Simulation summary

DFT-LDA run on Ba2ZrSnO6 (Fm-3m) finished: highest Γ-point phonon frequency of the simulation cell = 790.1 1/cm
hybrid DFT (HSE06) run on Sr2BiBr (R-3m) finished: highest Γ-point phonon frequency of the simulation cell = 132.5 1/cm